Computed values

Within LDA, AP-stacked bilayer MgCl2 along the sliding path from AbC AcB to AbC BaC (bottom-up stacking notation, uppercase anions) (remark: not checked against measurements) is found to have a FK-model line energy of a shear stacking boundary of 0.403 eV/nm, a line energy of a tensile domain wall in the Frenkel-Kontorova model of 0.649 eV/nm and a tensile domain wall width (Frenkel-Kontorova model) of 5.96 nm.